formula; symmetry; observed; functional; result
Ga2InP3; P3m1; -; DFT (PBEsol); bulk modulus 77 GPa
wurtzite MgSe; P63mc; MgSe (zincblende, F-43m): band gap = 4.0 eV; HSE06@PBE; computed electronic band gap 3.56 eV